Calculated properties

compound & system & functional & remark & work function shift ΔΦ on coating (vacuum-level step, excluding band bending) [eV] \\
\hline
bare tetragonal SrTiO3(001), TiO2-ended & ordered monolayer of the phosphonic acid C8H19O3P (R-PO(OH)2 → RPO3H* + H*, R = octyl, H* on a surface anion), 1-molecule cell, 3.3 molecules/nm² & rev-vdW-DF2 & this kind of calculation missed its lab check; such changes were mostly too negative & -0.92 \\